DFT results

formula, system, theory, remark, BE(O 1s) relative to E_vac of the surface prior to adsorption (single-line experimental calibration) [eV], oxygen 1s core-electron binding energy shift (ΔCEBE) from the same level in the substrate [eV]
α-cristobalite SiO2(101) surface with 4.9 single silanol groups per nm², "surface O atom (bonded to H and Si, and to Zr of the adsorbate; 0.1 Å above the adsorbate-free surface's top heavy atom) beside the adsorbed product of the step O-Zr(NMe2)3* + O → O-Zr(NMe2)2(NMeCH2)* + OH (earlier: Zr(NMe2)4 binds at O-H and loses NMe2 as HNMe2), surface coverage 0.61 nm⁻²", PBEsol ΔSCF on r2SCAN+rVV10 geometries, "its lab check passed, but had no case like this; the product may have lower forms", 538.81, 0.87
"hydroxylated monoclinic HfO2(-111), with 2.3 terminal OH and 2.3 bridging OH per nm²", "surface O atom (bonded to 3 Hf, and to C of the adsorbate; 1.0 Å below the adsorbate-free surface's top heavy atom) beside intact adsorbed COS, coverage 0.76 per nm²", HSE06 ΔSCF on r2SCAN+rVV10 geometries, "its lab check passed, but had no case like this; at best metastable, as a reacted form is lower", 537.46, 2.26